Simulation summary

| Formula | Symmetry | Method | Result |
|---|---|---|---|
| As1 Pt1 S1 | P213 | DFT-r2SCAN | interband ε2 (0.5 eV) 81; interband ε2 (0.75 eV) 33; interband ε2 (1 eV) 16; interband ε2 (1.25 eV) 14; interband ε2 (1.5 eV) 11; interband ε2 (2 eV) 6.5 |
| Pb2 Pd3 S2 | R-3m | DFT-r2SCAN | interband ε2 (0.5 eV) 45; interband ε2 (0.75 eV) 35; interband ε2 (1 eV) 29; interband ε2 (1.25 eV) 24; interband ε2 (1.5 eV) 23; interband ε2 (2 eV) 15 |
| Al1 Ga2 Pd8 | Immm | DFT-r2SCAN | interband ε2 (0.5 eV) 79; interband ε2 (0.75 eV) 51; interband ε2 (1 eV) 32; interband ε2 (1.25 eV) 27; interband ε2 (1.5 eV) 25; interband ε2 (2 eV) 21 |
| Mg2 Rh3 Sc1 | P-3m1 | DFT-r2SCAN | interband ε2 (0.5 eV) 21; interband ε2 (0.75 eV) 44; interband ε2 (1 eV) 21; interband ε2 (1.25 eV) 13; interband ε2 (1.5 eV) 14; interband ε2 (2 eV) 15 |
| Ag5 Au1 Mg4 | C2/m | DFT-r2SCAN | interband ε2 (0.5 eV) 74; interband ε2 (0.75 eV) 32; interband ε2 (1 eV) 13; interband ε2 (1.25 eV) 7.1; interband ε2 (1.5 eV) 6.5; interband ε2 (2 eV) 11 |
| Cu15 La2 Pd2 | R-3m | DFT-r2SCAN | interband ε2 (3 eV) 12; interband ε2 (5 eV) 5.0 |
| Ag4 Ba3 Sn4 | Immm | DFT-r2SCAN | interband ε2 (3 eV) 9.1; interband ε2 (5 eV) 5.9 |
| As1 Cu4 La1 P2 | P4/nmm | DFT-r2SCAN | interband ε2 (3 eV) 18; interband ε2 (5 eV) 7.6 |
| Bi4 La8 Sn1 Te3 | R-3m | r2SCAN+rVV10 | interband ε2 (0.5 eV) 4.1; interband ε2 (0.75 eV) 2.8; interband ε2 (1 eV) 7.5; interband ε2 (1.25 eV) 6.7; interband ε2 (1.5 eV) 6.8; interband ε2 (2 eV) 8.7 |
| Ga2 Ir1 La1 Pt1 | P4/nmm | DFT-r2SCAN | interband ε2 (0.5 eV) 54; interband ε2 (0.75 eV) 40; interband ε2 (1 eV) 35; interband ε2 (1.25 eV) 25; interband ε2 (1.5 eV) 22; interband ε2 (2 eV) 21 |
| NaI2 | C2/c | r2SCAN+rVV10 | interband ε2 (3 eV) 0.13; interband ε2 (5 eV) 0.03 |
| Mo3Rh2Ir3 | Immm | DFT-r2SCAN | interband ε2 (0.5 eV) 105; interband ε2 (0.75 eV) 78; interband ε2 (1 eV) 65; interband ε2 (1.25 eV) 61; interband ε2 (1.5 eV) 61; interband ε2 (2 eV) 48 |
| Ni2 Pr1 Sb2 | P4/nmm | DFT-r2SCAN | interband ε2 (0.5 eV) 50; interband ε2 (0.75 eV) 46; interband ε2 (1 eV) 25; interband ε2 (1.25 eV) 20; interband ε2 (1.5 eV) 21; interband ε2 (2 eV) 18 |
| Au1 Mn4 S8 | F-43m | DFT-r2SCAN | interband ε2 (3 eV) 12; interband ε2 (5 eV) 6.3 |
| Au6 La5 Sr1 | Cmmm | DFT-r2SCAN | interband ε2 (0.5 eV) 50; interband ε2 (0.75 eV) 30; interband ε2 (1 eV) 24; interband ε2 (1.25 eV) 16; interband ε2 (1.5 eV) 13; interband ε2 (2 eV) 15 |
| P4 Rh1 Si4 | P1 | DFT-r2SCAN | interband ε2 (0.5 eV) 39; interband ε2 (0.75 eV) 15; interband ε2 (1 eV) 9.7; interband ε2 (1.25 eV) 6.7; interband ε2 (1.5 eV) 4.4; interband ε2 (2 eV) 2.2 |
| Pd4Pt3Zn2 | C2/m | DFT-r2SCAN | interband ε2 (0.5 eV) 112; interband ε2 (0.75 eV) 76; interband ε2 (1 eV) 64; interband ε2 (1.25 eV) 45; interband ε2 (1.5 eV) 33; interband ε2 (2 eV) 21 |
| Mg5 Rh6 Zn1 | Immm | DFT-r2SCAN | interband ε2 (3 eV) 9.7; interband ε2 (5 eV) 6.0 |
| Ag4 As2 Sr1 | R-3m | DFT-r2SCAN | interband ε2 (3 eV) 12; interband ε2 (5 eV) 7.9 |
| Ga6 Mg1 Zn6 | P6/mmm | DFT-r2SCAN | interband ε2 (0.5 eV) 206; interband ε2 (0.75 eV) 160; interband ε2 (1 eV) 105; interband ε2 (1.25 eV) 81; interband ε2 (1.5 eV) 57; interband ε2 (2 eV) 27 |
| Ir4 Sc5 Sn1 | P4/mmm | DFT-r2SCAN | interband ε2 (3 eV) 11; interband ε2 (5 eV) 16 |
| Au2 Mg1 Nb1 | P4/mmm | DFT-r2SCAN | interband ε2 (0.5 eV) 36; interband ε2 (0.75 eV) 38; interband ε2 (1 eV) 26; interband ε2 (1.25 eV) 19; interband ε2 (1.5 eV) 16; interband ε2 (2 eV) 16 |
| SnNbSe2 | P63/mmc | DFT-r2SCAN | interband ε2 (3 eV) 12; interband ε2 (5 eV) 11 |
| Au1 Ru1 Sc2 | Fm-3m | DFT-r2SCAN | interband ε2 (3 eV) 11; interband ε2 (5 eV) 8.7 |